Crystal, Case, Functional, Remark, Quadrupole coupling C_Q of ¹⁷O [MHz], Field-gradient asymmetry η
amorphous InGaZnO4 with a low mass density of 5.53 g cm⁻³, "O atom (bonded to 1 In, 1 Ga and 2 Zn; 2.67 Å from the defect) at an O vacancy holding one H (charge +1; as H on metal; the missing O was bonded to 3 In and 1 Zn; nearest metals In at 1.8 Å, In at 2.5 Å, In at 2.8 Å, In at 2.9 Å and Zn at 3.0 Å)", r2SCAN meta-GGA, such values missed their lab check; a learned potential made the glass, 3.52, 0.57